Computed values

Q: What does DFT-PBEsol give for In2AlP2Sb (P3m1) (in the In2GaP2Sb lattice)?
A: The mean distance to the closest neighbouring atom is 2.544 angstrom and the average nearest-neighbor distance at the 4-coordinate Al site is 2.539 angstrom.

Q: What does DFT-r2SCAN give for CdZn5SSe5 (Pm) (in the MgZn5SSe5 lattice)?
A: The mean distance to the closest neighbouring atom is 2.419 angstrom and the average nearest-neighbor distance at the 4-coordinate Cd site is 2.579 angstrom.

Q: What does DFT-r2SCAN give for Lu2Zr2Ag (I4/mmm) (in the Sc2Zr2Ag lattice)?
A: The mean distance to the closest neighbouring atom is 3.059 angstrom and the average nearest-neighbor distance at the 12-coordinate Lu site is 3.151 angstrom.

Task: estimate the DFT-r2SCAN result for Mg3Y6Al2In (Immm) (applied [010]–[001] shear of +1.5%).
Answer: mean distance to the closest neighbouring atom 3.169 angstrom, minimum distance from Mg to its nearest neighbors 3.162 angstrom and longest Mg–X distance (X = first-shell neighbor) 3.256 angstrom

Task: estimate the DFT-HSE06 result for Ga3AlN4 (R3m) ([11-20] axis strained by +1.6%, remaining dimensions unchanged).
Answer: mean distance to the closest neighbouring atom 1.928 angstrom, minimum distance from Ga to its nearest neighbors 1.944 angstrom and longest Ga–X distance (X = first-shell neighbor) 1.965 angstrom

Task: estimate the DFT-r2SCAN result for Pd2Cu3In (P-62m) (in the Au2Cu3In lattice).
Answer: mean distance to the closest neighbouring atom 2.593 angstrom and average nearest-neighbor distance at the 12-coordinate Pd site 2.731 angstrom

Q: What does DFT-r2SCAN give for AuAl (Pm-3m) (in the PdAl lattice)?
A: The mean distance to the closest neighbouring atom is 2.642 angstrom and the average nearest-neighbor distance at the 8-coordinate Au site is 2.642 angstrom.

Q: What does DFT-r2SCAN give for SnSi2 (I-4m2) (+2% biaxial strain in the (001) plane, other dimensions held)?
A: The mean distance to the closest neighbouring atom is 2.528 angstrom, the minimum distance from Si to its nearest neighbors is 2.456 angstrom and the longest Si–X distance (X = first-shell neighbor) is 2.609 angstrom.

Task: estimate the DFT-PBEsol result for NbWRu6Si4 (I4/mmm) ([001] axis strained by +1%, remaining dimensions unchanged).
Answer: mean distance to the closest neighbouring atom 2.529 angstrom, minimum distance from Nb to its nearest neighbors 2.778 angstrom and longest Nb–X distance (X = first-shell neighbor) 3.268 angstrom

Q: What does DFT-r2SCAN give for Ti3Zn2Ga (P4/mmm) (+1.5% biaxial strain in the (001) plane, other dimensions held)?
A: The mean distance to the closest neighbouring atom is 2.787 angstrom, the minimum distance from Ti to its nearest neighbors is 2.781 angstrom and the longest Ti–X distance (X = first-shell neighbor) is 2.856 angstrom.

Q: What does DFT-r2SCAN give for Ru2GaAl (P4/mmm) (in the Co2GaAl lattice)?
A: The mean distance to the closest neighbouring atom is 2.452 angstrom and the average nearest-neighbor distance at the 8-coordinate Ru site is 2.454 angstrom.

Q: What does DFT-HSE06 give for Cs2ZrCl6 (P-3m1) ([1-100] axis strained by +1.5%, remaining dimensions unchanged)?
A: The mean distance to the closest neighbouring atom is 2.749 angstrom, the minimum distance from Zr to its nearest neighbors is 2.472 angstrom and the longest Zr–X distance (X = first-shell neighbor) is 2.475 angstrom.

Task: estimate the DFT-r2SCAN result for BaMg2Sb2 (I4/mmm) (on the lattice of BaMg2Bi2).
Answer: mean distance to the closest neighbouring atom 3.097 angstrom and average nearest-neighbor distance at the 4-coordinate Sb site 2.905 angstrom

Q: What does DFT-HSE06 give for ZnO (P3m1) (+2.4% biaxial strain in the (0001) plane, other dimensions held)?
A: The mean distance to the closest neighbouring atom is 2.006 angstrom, the minimum distance from Zn to its nearest neighbors is 2.002 angstrom and the longest Zn–X distance (X = first-shell neighbor) is 2.014 angstrom.

Task: estimate the DFT-r2SCAN result for SiGe4C (P3m1) ([1-100] axis strained by +2.25%, remaining dimensions unchanged).
Answer: mean distance to the closest neighbouring atom 2.216 angstrom, minimum distance from C to its nearest neighbors 1.990 angstrom and longest C–X distance (X = first-shell neighbor) 2.311 angstrom

Task: estimate the DFT-r2SCAN result for SrSc2O4 (Ama2) (+1% biaxial strain in the (010) plane, other dimensions held).
Answer: mean distance to the closest neighbouring atom 2.039 angstrom, minimum distance from Sr to its nearest neighbors 2.448 angstrom and longest Sr–X distance (X = first-shell neighbor) 2.775 angstrom

Q: What does DFT-PBEsol give for ZrVW (P4/nmm) (in the TiVW lattice)?
A: The mean distance to the closest neighbouring atom is 2.630 angstrom and the average nearest-neighbor distance at the 14-coordinate Zr site is 2.966 angstrom.

Q: What does DFT-r2SCAN give for Fe5Sn (Cmmm) (on the lattice of Fe5Ge)?
A: The mean distance to the closest neighbouring atom is 2.456 angstrom and the average nearest-neighbor distance at the 14-coordinate Sn site is 2.702 angstrom.

Task: estimate the DFT-r2SCAN result for YTiInAl (P4mm) (in the YScInAl lattice).
Answer: mean distance to the closest neighbouring atom 2.975 angstrom and average nearest-neighbor distance at the 8-coordinate Ti site 2.930 angstrom

Task: estimate the DFT-HSE06 result for K2MnCl4Br2 (I4/mmm) (+2.4% biaxial strain in the (001) plane, other dimensions held).
Answer: mean distance to the closest neighbouring atom 2.617 angstrom, minimum distance from K to its nearest neighbors 3.619 angstrom and longest K–X distance (X = first-shell neighbor) 3.637 angstrom

Q: What does DFT-r2SCAN give for TaNbSiC3 (P3m1) (in the TaCrSiC3 lattice)?
A: The mean distance to the closest neighbouring atom is 1.945 angstrom and the average nearest-neighbor distance at the 4-coordinate Nb site is 2.034 angstrom.

Q: What does DFT-r2SCAN give for B2AsSb (P-4m2) (applied [100]–[001] shear of +3%)?
A: The mean distance to the closest neighbouring atom is 2.134 angstrom, the minimum distance from As to its nearest neighbors is 2.098 angstrom and the longest As–X distance (X = first-shell neighbor) is 2.141 angstrom.

Q: What does DFT-r2SCAN give for Rh2NiCu4 (I4/mmm) (in the Rh2NiZn4 lattice)?
A: The mean distance to the closest neighbouring atom is 2.525 angstrom and the average nearest-neighbor distance at the 6-coordinate Cu site is 2.525 angstrom.

Task: estimate the rVV10 result for TaPdTe3S (Cm) (in the PtPdTe3S lattice).
Answer: mean distance to the closest neighbouring atom 2.719 angstrom and average nearest-neighbor distance at the 6-coordinate Ta site 2.848 angstrom

Q: What does DFT-HSE06 give for Cu3VSe3Te (R3m) (on the lattice of Cu3VS3Te)?
A: The mean distance to the closest neighbouring atom is 2.359 angstrom and the average nearest-neighbor distance at the 4-coordinate Se site is 2.355 angstrom.

Q: What does r2SCAN+D3(BJ) give for 1T-TiS2 (applied [1-100]–[11-20] shear of +1.2%)?
A: The mean distance to the closest neighbouring atom is 2.410 angstrom, the minimum distance from S to its nearest neighbors is 2.410 angstrom and the longest S–X distance (X = first-shell neighbor) is 2.421 angstrom.

Task: estimate the DFT-r2SCAN result for MgLu3O (Pm-3m) (under biaxial strain of +3% in the (111) plane, other dimensions fixed).
Answer: mean distance to the closest neighbouring atom 2.582 angstrom, minimum distance from Lu to its nearest neighbors 2.391 angstrom and longest Lu–X distance (X = first-shell neighbor) 2.391 angstrom

Q: What does DFT-r2SCAN give for MnWO4 (P-1) (in the CuWO4 lattice)?
A: The mean distance to the closest neighbouring atom is 1.858 angstrom and the average nearest-neighbor distance at the 4-coordinate Mn site is 2.045 angstrom.

Task: estimate the DFT-r2SCAN result for Sc4InAl (P-6m2) (+4.5% shear strain between [0001] and [1-100]).
Answer: mean distance to the closest neighbouring atom 2.922 angstrom, minimum distance from Sc to its nearest neighbors 2.864 angstrom and longest Sc–X distance (X = first-shell neighbor) 3.346 angstrom

Q: What does DFT-r2SCAN give for Cu2HgTiSSe3 (Cm) (applied [001]–[010] shear of +3%)?
A: The mean distance to the closest neighbouring atom is 2.369 angstrom, the minimum distance from S to its nearest neighbors is 2.261 angstrom and the longest S–X distance (X = first-shell neighbor) is 2.605 angstrom.

Task: estimate the DFT-r2SCAN result for TaAsO5 (P4/nmm) (-2.4% uniaxial strain parallel to [110]) (remark: doubtful: two programs disagree under PBEsol).
Answer: mean distance to the closest neighbouring atom 1.714 angstrom and longest O–X distance (X = first-shell neighbor) 2.161 angstrom

Q: What does DFT-r2SCAN give for SrCu4P2 (R-3m) (in the BaCu4P2 lattice)?
A: The mean distance to the closest neighbouring atom is 2.486 angstrom and the average nearest-neighbor distance at the 14-coordinate Sr site is 3.348 angstrom.